We ran r2SCAN+U on Zn2W3O8 [R3m] and found that its bulk modulus B_0 is 159 GPa.
When Sr3SnS4 [R3m] is calculated with r²SCAN, the bulk modulus B_0 is 45 GPa.
We ran r²SCAN on tetragonal Sc2CuN [I4mm, no. 107] and found that its bulk modulus B_0 is 134 GPa.
We ran r²SCAN on cubic bismuth iridate [Fd-3m, no. 227] and found that its bulk modulus B_0 is 205 GPa.
When hexagonal Co2Al5 [P6_3/mmc, no. 194] is calculated with r²SCAN, the bulk modulus B_0 is 139 GPa.
When cubic Ba3NTe [Pm-3m, no. 221] is calculated with r2SCAN+rVV10, the bulk modulus B_0 is 41 GPa.
When orthorhombic MoRuSi [Pnma, no. 62] is calculated with r²SCAN, the bulk modulus B_0 is 268 GPa.
When gamma-tellurium(IV) oxide is calculated with r²SCAN, the bulk modulus B_0 is 28 GPa. Measurements on TeO2 (tetragonal, P41212) find a bulk modulus of 44.45 GPa (293 K, isothermal, Hill average from single-crystal constants, ultrasonic pulse).
When rhombohedral SiB2S3 [R-3, no. 148] is calculated with r²SCAN, the bulk modulus B_0 is 26 GPa.
When orthorhombic LiTb2Ni6Al7Si2 [Cmmm, no. 65] is calculated with r²SCAN, the bulk modulus B_0 is 126 GPa.
We ran r2SCAN+D4 on monoclinic BiAsO3 [P2_1/c, no. 14] and found that its bulk modulus B_0 is 34 GPa.
When orthorhombic ZnGe8S [Imm2, no. 44] is calculated with r²SCAN, the bulk modulus B_0 is 70 GPa.
When hexagonal Zr2BeB3 [P6/mmm, no. 191] is calculated with r²SCAN, the bulk modulus B_0 is 206 GPa.
We ran r2SCAN+rVV10 on rhombohedral NaLi11P4 [R-3m, no. 166] and found that its bulk modulus B_0 is 45 GPa.
When orthorhombic SrGe2O5 [Pbam, no. 55] is calculated with r²SCAN, the bulk modulus B_0 is 160 GPa.
When tetragonal Cd3Si2As2Te4 [I-42d, no. 122] is calculated with r2SCAN+rVV10, the bulk modulus B_0 is 45 GPa.